| Formula | Space group | Case | Functional | Remark | Result |
|---|---|---|---|---|---|
| zinc-blende GaP | F-43m, no. 216 | Mg_Ga-V_P, charge -1, spin 1/2, about Cs symmetry, nucleus: P with 4 Ga at 2.36 to 2.41 Å, 2.41 Å from the atom with the most spin | r2SCAN on HSE06 geometries | - | Voronoi spin population of the atom 0.030 electrons |
| diamond cubic Si | Fd-3m | Al on Si's site next to Ga on Si's site, net spin 1 μB at charge -1 and 0 μB at charge -2 | DD-r2SCAN | the pair isn't bound at some charges; from an extrapolated curve; such barriers missed their lab check, and real ones can be far lower | classical hole-capture energy barrier from the crossing of the configuration-coordinate curves, initial charge -2 1.69 eV |
| TiN(111), with a full layer of NH in the places of the next N | - | O atom (bonded to C and Hf; accepting an H bond from N; one of 4 alike) of intact adsorbed Hf(OMe)4, coverage 1.08 per nm² | RPBE ΔSCF on r2SCAN+rVV10 geometries | its lab check passed, but had no case like this; an idealized termination; the hole is probably overscreened in this small cell | binding energy of the O 1s photoemission line (zero at the Fermi level, calibrated using one measured line) 530.59 eV |
| 4H-SiC | - | Fe_i, polytype 4H, charge state 0, 2 unpaired e⁻ | HSE06 (partly with r2SCAN force constants) + T-matrix | not checked against measurements; leaves out scattering by the defect's spin or reorientation; from a small supercell, whose images affect the defect strongly | lowest resonance frequency of phonon scattering from scattering phase shifts, sharp and broad resonances alike 2.8 THz |